Calculated properties

LDA predicts that ordered Mg0.2Zn0.8Se0.4Te0.6 (I-4m2) (remark: doubtful: it includes the strain energy of another functional's geometry) has a formation energy of -0.60 eV per atom.
LDA gives AlH3Se3 (P2_12_12_1) (remark: doubtful: it includes the strain energy of another functional's geometry) a formation energy of -0.30 eV per atom.
r²SCAN+rVV10 gives MoSi4Ti2Zr (Pm) (remark: doubtful: it includes the strain energy of another functional's geometry) a formation energy of -0.68 eV per atom.
revTPSS gives PdNi3 (Cmmm) (remark: doubtful: it includes the strain energy of another functional's geometry) a formation energy of 0.06 eV per atom.
PET-OMat-S (machine-learned potential) predicts that C2SiW (P3m1) has a formation energy of 0.23 eV per atom.
PET-OMat-S (machine-learned potential) gives CrN2Zr (P4/mmm) a formation energy of -1.06 eV per atom.
In experiments on CuGaTe2 (I-42d), the formation enthalpy is -168.2 kJ/mol. rev-vdW-DF2 gives CuGaTe2 (R3m) a formation energy of 0.00 eV per atom.
PBEsol predicts that CrN3Ti4 (P6_3/mmc) has a formation energy of -1.40 eV per atom.
PW91 predicts that CoGe6NiRu (Imm2) (remark: doubtful: it includes the strain energy of another functional's geometry) has a formation energy of -0.11 eV per atom.
rev-vdW-DF2 predicts that SrPbAsI (R3m) has a formation energy of -1.12 eV per atom.
PBE gives BiNaO6TiZr (Cm) a formation energy of -2.47 eV per atom.
PBEsol gives CdPbSe2 (P3m1) a formation energy of -0.40 eV per atom.
PBEsol predicts that Cd2SSe (P63mc) has a formation energy of -0.58 eV per atom.
PBE predicts that CuH2Li (P4/mmm) has a formation energy of -0.09 eV per atom.
PBEsol gives a 2D form of ordered GaTe0.5Se0.5 a formation energy of -0.40 eV per atom.
PBEsol predicts that CoO6P2 (P4_2/mnm) has a formation energy of -1.58 eV per atom.
r2SCAN predicts that Ca2O4Sn (Pbam) has a formation energy of -2.76 eV per atom.
r2SCAN gives AsGa2InP2 (I-4m2) a formation energy of -0.43 eV per atom.
MACE-MPA-0+D3(BJ) (machine-learned potential) gives AlB3N3P (Pmm2) a formation energy of -0.57 eV per atom.
LDA predicts that PbSnCl6 (Pmma) (remark: doubtful: it includes the strain energy of another functional's geometry) has a formation energy of -0.91 eV per atom.
r2SCAN gives HfO6WYb (P4mm) (remark: doubtful: it includes the strain energy of another functional's geometry) a formation energy of -3.06 eV per atom.
MACE-MPA-0 (machine-learned potential) gives BaO6Sn3 (R3m) a formation energy of -1.57 eV per atom.
LDA predicts that C2SiTi (P6_3mc) has a formation energy of -0.07 eV per atom.
PBEsol gives ordered TiGe0.5Si1.5 (Amm2) a formation energy of -0.42 eV per atom.
MACE-MPA-0 (machine-learned potential) predicts that ordered RbO3I0.5Br0.5 (Cm) has a formation energy of -1.00 eV per atom.
LDA gives C3GeSi3Sn (Pm) a formation energy of 0.27 eV per atom.
PBE predicts that PtSe4Sn (P-3m1) (remark: doubtful: it includes the strain energy of another functional's geometry) has a formation energy of -0.34 eV per atom.
PW91 predicts that InGaP2 (Amm2) (remark: doubtful: it includes the strain energy of another functional's geometry) has a formation energy of -0.31 eV per atom.
PBE gives L11 NiCu (R-3m) a formation energy of 0.01 eV per atom.
PBE predicts that ClCu2N (P4_2) has a formation energy of 0.36 eV per atom.
LDA predicts that InAl2N2As (I-4m2) has a formation energy of -0.55 eV per atom.
revTPSS gives HfWO5 (Pmc21) (remark: doubtful: it includes the strain energy of another functional's geometry) a formation energy of -2.35 eV per atom.